Computed values

Experimentally, Ta (Im-3m) has a mean surface energy of 2.5 J/m² (solid-vapor, at the melting point). the (111) bcc Ta surface (5.7 Å thick film) was studied in DFT-LDA (remark: doubtful: it includes the strain energy of another functional's geometry), where its surface energy equals 3.0 J/m2.
Within PBE+D3(BJ), substitutional Br on the S site (site 2 of 6) in TaMo3S6Se2 [Pm] (1 out of 12) is found to have a unit cell dimension a of 5.587 Å, a b-axis lattice constant of 3.223 Å, a lattice parameter c of 12.33 Å, a ⟨d_NN⟩ (dopant site, 3-fold coordination) of 2.605 Å and a per-atom volume change ΔV/V_0 of 1.477 %.
Ba2N2C2S2ICl [Pm] was studied in DFT (PBEsol), where its ΔH_mix relative to BaNCSCl (P21/m) and BaNCSI (P21/m) equals 20.11 meV per atom.
Within DFT (PBEsol), Nb3V intermetallic [Pmma] is found to have a unit cell dimension a of 3.202 Å, a b-axis lattice constant of 4.528 Å, a lattice parameter c of 9.058 Å, a ρ of 8.335 g cm⁻³, a mean nearest-neighbour (NN) spacing of 2.698 Å and a minimum interatomic distance of 2.550 Å.
Within WC, the (11-20) surface of TlAlPAs [P3m1] (12.3 Å film) is found to have a calculated smallest direct gap of 0.566 eV.
the (11-20) HfSiC2 surface [R3m] (6.6 Å thick film) was studied in DFT (PBEsol), where its E_vac − E_VBM equals 3.9 eV.
Substitutional In on the Si site (site 2 of 2) in YSi2NbO8 [I-4] (1 out of 4) was studied in HSE06 hybrid DFT, where its calculated largest energy gap near the Fermi level equals 3.075 eV, its calculated E_LUMO − E_HOMO equals 0.000 eV, its total spin magnetic moment of the cell equals 1 Bohr magnetons and its largest single-site spin moment (m_max) equals 0.237 Bohr magnetons.
Within DFT (PBEsol), substitutional Ga on the Ni site in zinc nickel oxide (ZnNi3O4) [R-3m] (1 out of 12) is found to have a unit cell dimension a of 5.903 Å, a lattice parameter c of 7.209 Å, a ⟨d_NN⟩ (dopant site, 6-fold coordination) of 2.016 Å and a per-atom volume change ΔV/V_0 of 1.100 %.
Within PBEsol+U, the (0001) ilmenite NiTiO3 surface (13.8 Å thick film) is found to have an E_vac − E_VBM of 7.7 eV.
Within MACE-MPA-0 (machine-learned potential), lithium tantalum niobium oxide (Li2TaNbO6) [R3] is found to have a ΔH_mix relative to LiTaO3 (R3c) and LiNbO3 (R3c) of -5.429 meV per atom.
Within PET-OMat-S+D3(BJ) (machine-learned potential), Bi2Se2S [P2/m] is found to have a V/N of 27 Å3/atom.
the (100) In3Ga2PAs4 surface [Imm2] (4.2 Å thick film) was studied in DFT (PBE), where its mean nearest-neighbour (NN) spacing equals 2.501 Å, its film thickness measured between the outermost atomic centers equals 3.087 Å and its minimum interatomic distance equals 2.311 Å.
The (100) surface of SiGeO4 [Cmmm] (6.1 Å film) was studied in optB88-vdW (remark: doubtful: it includes the strain energy of another functional's geometry), where its surface energy equals 1.2 J/m2.
the (010) Ga2GeSiO7 surface [Cm] (4.1 Å thick film) was studied in PET-OMAD-S (machine-learned potential), where its surface energy equals 1.7 J/m2.
Within DFT (PBEsol), B substituting for Si (next to 3 Ge and 1 Si) in SiGe [R3m] (under +2.4% of biaxial strain in the (0001) plane ({111} on the underlying cubic axes), 1 in 16) is found to have a unit cell dimension a of 8.044 Å, a lattice parameter c of 9.416 Å, a ⟨d_NN⟩ (dopant site, 4-fold coordination) of 2.152 Å and a per-atom volume change ΔV/V_0 of -1.268 %.
The (10-10) surface of MgZnO2 [R-3m] (3.5 Å film) was studied in PBE0@PBE, where its E_vac − E_VBM equals 7.2 eV.
Substitutional Ga on the Sn site in tin silicide (SnSi3) [R3m] (1 out of 7) was studied in PET-OMat-S (machine-learned potential), where its energy of substitution equals -0.3 eV.
Within MS2, lanthanum iridium germanide (LaIrGe3) [I4mm] is found to have an average DOS within approximately ±0.4 eV of the Fermi level of 0.306 states/eV per atom.
ZrTiGe2Si2 [C2] was studied in PET-MAD-S 1.6 (machine-learned potential), where its ΔH_f equals -0.5 eV per atom.
When bulk AlN (zincblende, F-43m) is measured, the band gap is 5.4 eV (298 K). Within HSE06@PBE, a (110)-oriented surface of aluminum nitride (AlN) [F-43m] (6.2 Å thick film) is found to have a calculated VBM–CBM gap of 3.7 eV.
tantalum niobium vanadium nitride (Ta4NbVN6) [P3] was studied in DFT (PBEsol), where its V/N equals 11 Å3/atom.
Within DFT (PBE), a two-dimensional crystal of Ta4Se5S3 (remark: doubtful: it includes the strain energy of another functional's geometry) is found to have a ΔH_f of -0.9 eV per atom.
the (100) alpha-CdSO4 surface (16.3 Å thick film) was studied in DFT (PBEsol), where its surface energy equals 0.4 J/m2.
Within PET-MAD-S 1.6 (machine-learned potential), NaLi5Cl4Br2 [C2/m] is found to have a ΔH_f of -2.0 eV per atom.